DFT results

crystal & case & theory & remark & increase in Gibbs energy at 25 °C across the pair of points setting the barrier in ωB97M-V [kJ/mol] \\
\hline
Sc-O bond breaking by H$_2$O$_2$(aq), without O-O scission, in Sc$_2$O$_3$ modeled as a Sc(OH)$_2$(H$_2$O)-OSc(OH)$_2$(H$_2$O) cluster & 1 M etchant, 3 more waters treated explicitly, bond from the metal to the incoming group forms first & B3LYP-D4/C-PCM & this method missed its lab check; the metal has fewer neighbors than in many solids, so may react far more easily than its film; the metal may hold too few waters; ωB97M-V's barriers on metals are below measured ones; forms with a further bridge, which can be much lower, were left out & 44.9 \\